DFT results

When Ta2NO7 in P-1, no. 2 is calculated with r²SCAN+rVV10, the mass density is 6.52 g/cm³ and the decomposition energy (negative if stable) is 64 meV/atom.
We ran r²SCAN+rVV10 on Ga3Te2 in P-3m1 and found that its mass density is 5.40 g/cm³, its decomposition energy (negative if stable) is 24 meV/atom, its atomisation energy per atom is 3.13 eV atom⁻¹ and its density of states at the Fermi energy is 0.05 per eV per atom.
We ran DFT (r2SCAN) on the (20-1) surface of SnPO3Cl3 in C2/m and found that its specific surface energy is 0.10 J m⁻².
We ran r²SCAN+rVV10 on Si3PCl in C2/m, no. 12 and found that its mass density is 2.27 g/cm³, its decomposition energy (negative if stable) is 51 meV/atom and its atomisation energy per atom is 4.26 eV atom⁻¹.